DFT results

With PBE, we obtain for MnPBr in Pca21 (spins ferromagnetic) a length of lattice vector a of 5.845 Å, a b of 6.074 Å, a unit-cell parameter c of 5.781 Å, a D_calc of 5.366 g/cc and an avg. NN distance rNN of 2.360 Å.
Calculations on LuWAs₃ in #167 (at 4 GPa) with PBEsol yield a length of lattice vector a of 7.135 Å, a unit-cell parameter c of 13.57 Å, a D_calc of 9.718 g/cc, an avg. NN distance rNN of 2.539 Å, a distance from arsenic to the closest atom in its first coordination shell of 2.480 Å and a distance from arsenic to the furthest atom in its first coordination sphere of 2.776 Å.
Calculations on TiSiC2 in P63mc (+3% uniaxial strain along [0001]) with PBE yield a length of lattice vector a of 3.173 Å, a unit-cell parameter c of 11.04 Å, a D_calc of 3.448 g/cc, an avg. NN distance rNN of 1.954 Å, a distance from titanium to the closest atom in its first coordination shell of 2.014 Å and a distance from titanium to the furthest atom in its first coordination sphere of 2.139 Å.
Calculations on Ti₃SiO₈ in #12 (+0.8% biaxial strain in the (001) plane) with PBE yield a length of lattice vector a of 9.110 Å, a b of 5.873 Å, a unit-cell parameter c of 4.513 Å, a D_calc of 4.122 g/cc, an avg. NN distance rNN of 1.871 Å and a distance from titanium to the closest atom in its first coordination shell of 1.929 Å.